Within ωB97X-D3(BJ), gaseous MoFCl4⁺ (singlet, cation of: tetrachlorofluoromolybdenum) is found to have a zero-point energy of 0.234 eV, a lowest harmonic wavenumber of 64 cm-1 and a highest harmonic wavenumber of 710 cm-1.

Ti-substituted Pca2₁ ZrO$_{2}$, 6.25% of cation sites ((111) film, -1% biaxial strain, Zr$_{30}$Ti$_{2}$O$_{64}$ SQS cell, homogeneous polarization switching with polar and spacer layers interchanged) was studied in DFT (r2SCAN) (remark: the same calculation in r2SCAN+rVV10 missed its lab check; real films switch at far lower fields), where its intrinsic coercive field from the path's steepest slope (forward) equals 8.8 MV/cm and its intrinsic coercive field from the path's steepest slope (backward) equals 8.6 MV/cm.

face-centered cubic Rh(100) with one adsorbed Ti atom in each surface cell (slab cell with in-plane area A = 116 Å^2) was studied in LAK + Boltzmann transport (remark: the same calculation in r2SCAN missed its lab check), where its diffuseness 1 - p of electron scattering (share of drift momentum lost, 0 if specular) equals 0.550, its added resistivity times thickness per surface of a thick film equals 3.63 μΩ cm nm, its diffuse-scattering cross-section per defect equals 12.7 Å² and its rise in resistivity times thickness over the clean surface's, scaled to one defect per nm² equals 0.84 μΩ cm nm.

C migration by the interstitial mechanism in monoclinic ZrO2 [P21/c] (path: the lowest for long-range travel along one line, charge +4) was studied in DFT (r2SCAN) (remark: a rival form or path lies close; not checked against measurements), where its migration barrier at a hydrostatic volume change of -1.5% equals 0.493 eV, its migration barrier at a hydrostatic volume change of +1.5% equals 0.961 eV, its migration barrier at -2% biaxial strain in the (001) plane equals 1.072 eV, its migration barrier at +2% biaxial strain in the (001) plane equals 0.584 eV, its migration barrier at -1% strain under uniaxial stress along [100] equals 0.532 eV and its migration barrier at +1% strain under uniaxial stress along [100] equals 0.985 eV.

Within harmonic transition-state theory on r2SCAN+rVV10//rev-vdW-DF2, the reaction Al(N(CH3)2)3Cl* → Al(N(CH3)2)2Cl* + N(CH3)2* on Al-terminated θ-CuAl2(001) (remark: the same calculation in rev-vdW-DF2 missed its lab check on barriers) is found to have a log10 of the forward rate constant in s⁻¹ (200 °C) of 6.5, a log10 of the forward rate constant in s⁻¹ (300 °C) of 7.5, a log10 of the forward rate constant in s⁻¹ (400 °C) of 8.3 and a log10 of the backward rate constant in s⁻¹ (300 °C, per site at unit coverages) of 3.7.

A surface Mo atom (bonded to 10 Mo, and to P of the adsorbate; 0.1 Å above the adsorbate-free surface's top heavy atom) beside reacted PH3 (split into P (on Mo) and 3 × H (on Mo)) on bare Mo(110) (coverage 0.89 per nm²) was studied in r2SCAN on r2SCAN+rVV10 geometries (remark: other products may be lower), where its Bader charge of Mo (ground state) equals 0.14 e and its Bader charge of Mo (with the core hole, counting its charge) equals -0.29 e.

Within LAK on r2SCAN geometries, an H atom (neighbours In at 1.81 Å (which has 4 O), Zn at 1.88 Å (3 O); nearest O at 2.62 and 2.70 Å) at an O vacancy holding two H (charge 0; as two H on metals; the missing O was bonded to 2 In and 2 Zn; nearest metals In at 2.0 Å, Zn at 2.2 Å, In at 2.3 Å, Zn at 2.5 Å and Zn at 3.5 Å) in amorphous InGaZnO4 of low density (5.53 g/cm³) (remark: such values missed their lab check, which had only other elements; a learned potential made the glass) is found to have a quadrupole coupling C_Q of ²H of 0.054 MHz and a field-gradient asymmetry η of 0.18.

Within DFT-PBEsol, an Sn cluster (n = 6) deposited on α-cristobalite SiO$_{2}$(101) with 4.9 Q³ (single) silanols per nm² (lowest total energy among the structures sampled, no cluster-surface reaction) (remark: the same calculation in r2SCAN+rVV10 missed its lab check; the program warned about an electronic state) is found to have a binding energy per atom against free atoms (positive if bound) of 2.94 eV.

Within HSE06-D3(BJ)//r2SCAN+rVV10, the reaction Zr* + 4 F* + HCl(g) → ZrF3Cl(g) + HF(g) at the added Zr atom (originally bonded to 6 F) on β-ZrF$_{4}$(100) bearing one additional ZrF$_{4}$ unit (1.54 nm² supercell) (remark: r2SCAN+rVV10 missed its lab check on which materials etch) is found to have an overall reaction energy per atom removed of 1.78 eV.

electron-impact cracking of BClBr$_{2}$ gas to BBr$_{2}$⁺ + Cl + 2e⁻ was studied in CCSD(T)//ωB97X-D3(BJ) (remark: not checked against measurements), where its thermochemical threshold energy at 0 K equals 12.11 eV.

gaseous InHBr (name: bromohydridoindium) was studied in r2SCAN-D4//ωB97X-D3(BJ) (remark: not checked against measurements), where its vertical ionization energy equals 8.32 eV, its adiabatic ionization energy equals 7.37 eV, its vertical electron affinity equals 1.61 eV, its adiabatic electron affinity equals 2.13 eV and its anion vertical detachment energy equals 2.38 eV.

Within r2SCAN+rVV10, antipolar orthorhombic (Pbca) Hf0.5Zr0.5O2 with Gd on 6.25% of the cation sites and compensating vacancies on 1.56% of the O sites (clamped to the polar phase's (111) plane at +2% biaxial strain, in its own lowest orientation, one quasi-random Hf15Zr15Gd2O63 cell) is found to have a mean Bader charge of Gd of 2.21 e, a mean Bader charge of Hf of 2.73 e, a mean Bader charge of Zr of 2.69 e and a mean Bader charge of O of -1.36 e.

Within scalar-relativistic r2SCAN, a single gas-phase pair of neutral Ga and Pb atoms (lowest-energy electronic state found) is found to have a highest occupied orbital energy (0.35 Å apart) of -3.26 eV, a highest occupied orbital energy (0.4 Å apart) of -4.25 eV, a highest occupied orbital energy (0.45 Å apart) of -2.89 eV, a highest occupied orbital energy (0.5 Å apart) of -1.61 eV, a highest occupied orbital energy (0.6 Å apart) of -2.20 eV and a highest occupied orbital energy (0.7 Å apart) of -2.01 eV.

An In atom (neighbours O at 2.04, 2.12, 2.13, 2.20 and 2.31 Å; nearest metal Zn at 3.18 Å; 4.33 Å from the defect) at interstitial H (charge 0; as H on metal; nearest metals Zn at 1.7 Å, Zn at 2.0 Å, In at 3.1 Å, Ga at 3.1 Å and Zn at 3.3 Å) in amorphous phase of In-Ga-Zn-O with 2:1:2 cation stoichiometry was studied in DFT (r2SCAN) (remark: a learned potential made the glass; the structure isn't a minimum in HSE06; this form is never the stable one in HSE06), where its net s spin on the atom (in its PAW sphere) equals -0.002 electrons, its net p spin on the atom (in its PAW sphere) equals 0.000 electrons and its net d spin on the atom (in its PAW sphere) equals 0.002 electrons.

Within harmonic transition-state theory on optB88-vdW//rev-vdW-DF2, the transfer of the cyclo[CCHCHCHCHCH] ligand from Ru(cyclo[CCHCHCHCHCH])(chd)* to the Ru(10-15) surface, leaving Ru(chd)* (chd: 1,3-cyclohexadiene) (remark: the same calculation in rev-vdW-DF2 missed its lab check on barriers) is found to have a log10 of the forward rate constant in s⁻¹ (200 °C) of -1.3, a log10 of the forward rate constant in s⁻¹ (300 °C) of 1.2, a log10 of the forward rate constant in s⁻¹ (400 °C) of 2.9 and a log10 of the backward rate constant in s⁻¹ (300 °C, per site at unit coverages) of -0.9.

the gas-phase dissociative ionization e⁻ + MoF2Cl4 → MoFCl4⁺ + F + 2 e⁻ was studied in B2GP-PLYP-D3(BJ)//ωB97X-D3(BJ) (remark: not checked against measurements), where its thermochemical threshold energy at 0 K equals 12.08 eV.

the gas-phase reaction Al(CH3)ClF → AlClF + CH3 was studied in a collision-limit estimate on CCSD(T)//PBE0-D3(BJ) with Lindemann falloff (remark: not checked against measurements), where its log10 of an upper bound on the rate constant in s⁻¹ (300 °C, in 100 Pa of N2) equals -14.5.

Within ωB97M-V//ωB97X-D3(BJ), gaseous MoCpH(CO)3 (name: tricarbonyl(cyclopentadienyl)hydridomolybdenum) is found to have a change in the cation's energy on relaxing from the neutral's geometry of -0.44 eV.

Within r2SCAN with HSE06 band edges, substitutional Sb on the Ta site (SbTa) in B-ditantalum pentoxide (remark: the host's gap is unsure) is found to have a transition level above valence band (0/-2) of 3.81 eV and a transition level below conduction band (0/-2) of 0.94 eV.

the ligand exchange [Zn(H$_{2}$O)$_{6}$]²⁺ + C$_{5}$H$_{8}$NO$_{2}$⁻ ⇄ [Zn(C$_{5}$H$_{8}$NO$_{2}$)(H$_{2}$O)$_{4}$]⁺ + 2 H$_{2}$O in aqueous medium (ligand, in any protonation state: L-prolinate) was studied in PBE0-D3(BJ)/SMD//B3LYP-D4 with 12 explicit outer waters (remark: the same calculation in ωB97M-V/SMD missed its lab check; the method's mean absolute error on like measurements is 2.2 log units), where its log10 of the binding constant at 25 °C equals 9.0.

Tetrakis(ethylmethylamido)hafnium adsorbed on a full inhibitor layer of acetylacetone (enol) (bound by Hacac + NH2* → C5H7O2* + NH3; 3.4 per nm²) on amorphous Si$_{3}$N$_{4}$ with 4.3×10¹⁴ cm⁻² NH$_{2}$ and 4.3×10¹⁴ cm⁻² NH (surface cell area 1.16 nm²) was studied in r2SCAN+rVV10 (remark: not checked against measurements; one patch of a glass that a learned potential made; the slab has a lower form), where its molecular adsorption energy (negative if bound) equals -0.90 eV.

Within B2GP-PLYP-D3(BJ)//ωB97X-D3(BJ), the gas-phase dissociative ionization e⁻ + AlPhCl → AlCl + Ph⁺ + 2 e⁻ (remark: not checked against measurements) is found to have a thermochemical threshold energy at 0 K of 10.15 eV.

a single gas-phase pair of neutral Cr and Re atoms (lowest-energy electronic state found) was studied in scalar-relativistic r2SCAN, where its energy of the next electron configuration found above the lowest (1.4 Å apart) equals 0.30 eV, its energy of the next electron configuration found above the lowest (1.5 Å apart) equals 0.10 eV, its energy of the next electron configuration found above the lowest (1.6 Å apart) equals 0.04 eV, its energy of the next electron configuration found above the lowest (1.8 Å apart) equals 0.14 eV and its energy of the next electron configuration found above the lowest (2 Å apart) equals 0.42 eV.

Substitutional Au on the Ga site (AuGa) in hexagonal gallium mononitride (net magnetization 1 μB (q = -1), 0 μB (q = -2)) was studied in DD-r2SCAN (remark: such values missed their lab check), where its vertical emission energy if radiative (electron capture at charge -1) equals 0.72 eV, its vertical photoionization energy (electron release from charge -2) equals 1.73 eV, its vertical emission energy if radiative (hole capture at charge -2) equals 1.96 eV and its vertical photoionization energy (hole release from charge -1) equals 2.97 eV.

the dissociation of adsorbed cyclo[CH(SiI)CHCHCHCH] into adsorbed Cp and SiI on the Ni-terminated (100) surface of δ-Ni$_{2}$Si (lattice parameters b < a < c) was studied in harmonic transition-state theory on RPBE//rev-vdW-DF2, where its log10 of the forward rate constant in s⁻¹ (200 °C) equals 7.1, its log10 of the forward rate constant in s⁻¹ (300 °C) equals 8.2 and its log10 of the forward rate constant in s⁻¹ (400 °C) equals 9.0.

an antipolar o-Hf$_{0.5}$Zr$_{0.5}$O$_{2}$ (100) film (Pbca, freestanding, 6 cation layers thick) (indexed with a = 10.0 Å, b = 5.2 Å, c = 5.1 Å, alternating Hf/Zr layers, coverage of 4 H$_{2}$O per 27 Å² surface cell on each side) was studied in r2SCAN+rVV10 (remark: not checked against measurements), where its effective coordination number in cation layer 1 (counted from the surface, mean of both faces) equals 6.8, its effective coordination number in cation layer 2 (counted from the surface, mean of both faces) equals 6.9 and its effective coordination number in cation layer 3 (counted from the surface, mean of both faces) equals 6.9.

Within DFT (LDA), polar orthorhombic Hf$_{0.5}$Zr$_{0.5}$O$_{2}$ (space group 29) with cation-site Pb at 3.12% and compensating O vacancies on 1.56% of the O sublattice (zero stress, single Zr$_{16}$Hf$_{15}$PbO$_{63}$ SQS, homogeneous polarization switching via the tetragonal phase) (remark: the same calculation in r2SCAN+rVV10 missed its lab check; real films switch at far lower fields) is found to have an intrinsic coercive field from the path's steepest slope (forward) of 11.7 MV/cm and an intrinsic coercive field from the path's steepest slope (backward) of 6.5 MV/cm.

The Te–vacancy pair (TeSi–VSi) in c-elemental silicon (charge +1, spin 1/2, about Cs symmetry, nucleus: Te with 3 Si at 2.59 to 2.60 Å, part of the defect, 3.74 Å from the atom with the most spin) was studied in PBEsol on HSE06 geometries (remark: the isotropic part lacks core polarization; in a test radical the isotropic part was over 25% off the all-electron value), where its isotropic ¹²⁵Te hyperfine coupling a equals -151 MHz and its axial ¹²⁵Te hyperfine coupling b (A∥ = a + 2b) equals 1.38 MHz.

the Σ99 (557)[1-10] symmetric tilt grain boundary in fcc Au was studied in DFT (r2SCAN) (remark: not checked against measurements; a lower structure may exist; the work of separation may be too high; may depend on the cell's size), where its work of separation equals 1.59 J/m².

Within r2SCAN-D4//ωB97X-D3(BJ), dissociative electron ionisation of isolated B$_{2}$(OH)$_{4}$ to HOB(OH)B(O)OH⁺ + H + 2e⁻ (cation rearranged) (parent molecule: tetrahydroxydiboron) (remark: not checked against measurements) is found to have a thermochemical threshold energy at 0 K of 9.39 eV.

one zinc atom incorporated on the molybdenum sublattice of Mo$_{3}$Si at 0.6 Å below the silicon-terminated (110) face was studied in rev-vdW-DF2, where its height of Zn above the clean surface's top atoms equals -0.41 Å, its displacement of Zn from the lattice site equals 0.25 Å, its distance from Zn to the nearest Si equals 2.59 Å, its distance from Zn to the nearest Mo equals 2.74 Å, its Bader charge of Zn equals 0.23 e and its largest displacement of a host atom equals 0.05 Å.

the reaction of SiF$_{3}$-NH$_{2}$ (SiN cluster model) with liquid water to break the Si-N bond (+3 explicit H2O, pure H2O, associative) was studied in PBE0-D3(BJ)/SMD//B3LYP-D4 (remark: this method missed its lab check; ωB97M-V's Si-N barriers are far below those from measured etch rates), where its Gibbs energy barrier at 25 °C (largest rise from the reactants or any minimum reached first, even off the path) equals 39.6 kJ/mol and its log10 of the Eyring rate per bond in s⁻¹ (25 °C, in pure water) equals 5.8.